DFT results

Hf₃ZrS₈ (hafnium zirconium sulfide) [R3̄m], [11̄00] axis strained uniaxially by +2.4%
functional: optB88-vdW
calculated band gap: 0.98 eV

TiNi2Si3 [R3m]
functional: r2SCAN meta-GGA
calculated band gap: 0.00 eV

Ca-Pt-Pd-Pb compound Ca₂PtPdPb₄ [Amm2]
functional: DFT (PBEsol)
cell volume per atom: 24.6 A^3/atom

Pd-Ni-In compound Pd₂NiIn [P4/mmm]
functional: HSE06 hybrid DFT
C13: 120.5 GPa
C33: 191.9 GPa
C44: 72.07 GPa
largest on-site spin moment: 1.158 μB
νH: 0.328
longitudinal sound velocity vl (polycrystalline): 4.581 km s⁻¹